Calculated properties

Task: estimate the CHGNet 0.3.0 (machine-learned potential) result for As3Ga4Sb (No. 25) (remark: without LO-TO splitting).
Answer: highest zone-center phonon frequency 143 cm⁻¹

Task: estimate the MACE-MPA-0 (machine-learned potential) result for ScYLu2O6 (R32) (at 3 GPa).
Answer: volume 13.5 Å³ per atom

Task: estimate the DFT (PBEsol) result for Ba2O6PbSn (No. 123) (-0.5% [110] uniaxial strain).
Answer: energy relative to the unstrained cell 0.319 meV/atom and uniaxial stress, positive in tension -1.147 GPa

Q: What does DFT (PBEsol) give for a 2D sheet of S4TaW (uniaxially strained in-plane by +1.5%, normal to a shortest lattice vector)?
A: The density of states within about 0.2 eV of the Fermi level is 0.404 states/eV per atom, the energy relative to the unstrained cell is 2.404 meV/atom and the uniaxial stress, positive in tension is 1.864 N/m.